compound & symmetry & system & functional & remark & result \\
\hline
IrCo6Ni intermetallic & P-6m2 & neutral O interstitial, cell size N_atoms = 24 & HSEsol & doubtful: the run may have ended in a false, metastable or unconverged electronic or spin state & density of states N(E) averaged over approximately E_F ± 0.4 eV 0.316 states/eV per atom; spin polarisation in the vicinity of the Fermi level -38.28 %; total spin magnetic moment of the cell 39.64 μB; largest atomic spin magnetic moment 2.139 μB \\
TiSi (titanium silicide) & Cmcm & (010) face, thickness t = 18.6 Å & vdW-DF2 & - & electron work function 3.90 eV \\
ZnHfN2 & P3m1 & (11-20) surface, 4.8 Å film & hybrid DFT (HSE06) & - & conduction band minimum below the vacuum level 2.05 eV \\
Cs2RuCl6 (cesium ruthenium chloride) & Fm-3m & - & AM05 & - & largest atomic spin magnetic moment 1.351 μB \\